Computed values

| Formula | Case | Theory | Remark | Solute segregation energy to the energetically preferred site from a substitutional site in bulk RuAl (negative if bound) [eV] |
|---|---|---|---|---|
| RuAl (CsCl prototype), Σ3 (112)[1-10] symmetric tilt grain boundary, W on Ru site | areal solute density 1/0.87 nm⁻² | RPBE | not checked against measurements | -0.66 |